{"compound": "CdIn2S4", "space_group": "Fmm2, #42", "method": "PET-OMat-S (machine-learned potential)", "energy relative to the I-4 order [meV/atom]": 3.552}
{"compound": "ZnGa2S4", "space_group": "Ama2, #40", "method": "PET-OMAD-S (machine-learned potential)", "energy relative to the I-4 order [meV/atom]": 19.35}